Calculated properties

single Zr adatom at a close-packed step of fcc Co(100)
functional: RPBE
first-neighbor distance to Co at the foot of the step: 2.53 angstrom
AIM atomic charge at the step's foot: 1.13 e
absolute Hirshfeld spin magnetic moment at the base of the step: 0.78 Bohr magnetons